First-principles data

Within GGA-PBEsol, Cu2 S3 in Fdd2, #43 (remark: doubtful) is found to have a mean electronic relative permittivity of 15.82 and a long-wavelength refractive index (mean over directions) of 3.978.

Al1 B1 Ga2 P4 in Amm2, #38 (uniaxial [010] strain of -3%) was studied in GGA-PBEsol (remark: doubtful), where its mean electronic relative permittivity equals 10.52 and its long-wavelength refractive index (mean over directions) equals 3.243.

Ga1 In1 Na2 Se4 in I-4, #82 was studied in AK13, where its mean electronic relative permittivity equals 4.159, its long-wavelength refractive index (mean over directions) equals 2.039 and its birefringence (extraordinary less ordinary index) equals 0.018.

Within r²SCAN, Ba1 Br1 H1 O1 in P3m1, #156 is found to have a mean electronic relative permittivity of 3.063, a long-wavelength refractive index (mean over directions) of 1.750 and a birefringence (extraordinary less ordinary index) of -0.057.

Within GGA-PBEsol, Be1 Hg1 S2 in Pmc21, #26 (remark: doubtful) is found to have a mean electronic relative permittivity of 7.463, a mean lattice thermal conductivity at 300 K of 4.106 W/(m K), a mean lattice thermal conductivity at 300 K with a single isotope of each element of 4.142 W/(m K) and a long-wavelength refractive index (mean over directions) of 2.732.

Within GGA-PBEsol, Ni3 Si3 Ti2 Zr1 in P3m1, #156 ((0001) biaxial strain, ε = +3%) (remark: doubtful) is found to have a mean electronic relative permittivity of 21.72 and a long-wavelength refractive index (mean over directions) of 4.660.

Within GGA-PBEsol, As1 B2 Ga4 N4 P1 in Cm, #8 (remark: doubtful) is found to have a mean electronic relative permittivity of 8.149 and a long-wavelength refractive index (mean over directions) of 2.855.

Within r2SCAN+D3(BJ)-ATM, La1 O6 Pt1 Sb1 in P312, #149 (+1.6% (0001) biaxial strain, out-of-plane dimension fixed) is found to have a mean electronic relative permittivity of 4.589, a long-wavelength refractive index (mean over directions) of 2.142 and a birefringence (extraordinary less ordinary index) of -0.245.